Computed values

GFN1-xTB (tight binding) predicts that C1 Ge5 Si2 (P4̄2m) has a longitudinal wave speed cL in a polycrystal of 5.596 km s⁻¹, a vt (polycrystal) of 2.955 km s⁻¹ and a θD from elastic constants of 357.9 K.
GGA-PBEsol predicts that the (001) face of Bi2 Ga1 In1 (P4̄m2) (14.4 Å thick) has an E_vac − EF of 4.34 eV.
r2SCAN meta-GGA gives the (0001) face of beta-Si₃N₄ (P6₃/m) (4.4 Å thick) an electron affinity (EA) of 4.46 eV. Measurements on Si3N4 (amorphous) find an electron affinity of 2 eV.
GGA-PBEsol gives a neutral Cu-on-S antisite (next to 1 Al and 3 Cr) in CuAlCr4S8 (I-4m2) (28-atom cell) (remark: doubtful: the moment doesn't fit the electron count, so bands are partly filled on this k-mesh) a total magnetization of the cell of 23.44 Bohr magnetons and a largest on-site spin moment of 2.890 Bohr magnetons.